Computed values

r2SCAN+rVV10 run on hydroxylated α-Al2O3(0001), with 15.3 bridging OH per nm², reaction O-H* + BMe3 → O-BMe2* + CH4 (first ligand exchange), cell area 1.37 nm² finished: difference in surface-normal dipole per cell, reacted surface without any gaseous product minus the step's starting surface (positive towards the vacuum) = -0.16 e Å